First-principles data

Formula	Symmetry	Case	Functional	Result
IrPt3Si4	Pm, monoclinic	+3% biaxial strain in the (001) plane, other dimensions held	DFT-PBE	⟨dNN⟩ 2.442 Å; minimum first-shell coordination distance d_min of Pt 2.426 Å; longest center-to-vertex distance in the Pt coordination polyhedron 3.016 Å
O4TaTi	Cmmm, orthorhombic	-	MACE-MPA-0 (machine-learned potential)	atomic volume 11 Å³/atom
CGe5Si3Sn3	P3m1, trigonal	-	optB88-vdW	density of states within about 0.4 eV of the Fermi energy 0.106 states/eV per atom
Ta2Mo2Se7Te	P3m1	-	PBE+D3(BJ)	bulk modulus K 52 GPa